According to r²SCAN+rVV10, H₂S adsorbed at the bare (100) facet of TiN (molecularly adsorbed at 0.86 per nm²) (remark: the program warned about an electronic state) has a d_min(S_ads-Ti_surf) of 2.70 angstrom and a maximum adsorption-induced S–H bond length change of 0.006 angstrom.
At the r²SCAN+rVV10 level, SF₄ on the bare (001) surface of TiSi₂ in the C54 structure (coverage 0.64 per nm², reacted: split into S (on Si and Ti), 3 × F (on Ti) and F (on Si and Ti), 4 S-F bonds opened) (remark: the thin slab distorts; the surface is metastable, as it has a lower form) shows a d_min(S_ads-Ti_surf) of 2.50 angstrom, a d_min(F_ads-Ti_surf) of 1.79 angstrom, a d_min(S_ads-Si_surf) of 2.23 angstrom and a d_min(F_ads-Si_surf) of 1.75 angstrom.